DFT results

At the HSEsol level, CuAlTe2 in Pmc2_1, no. 26 shows a volume per atom of 27 A^3/atom.

According to PBE, PtGeS in P2_13, no. 198 has a volume per atom of 17 A^3/atom.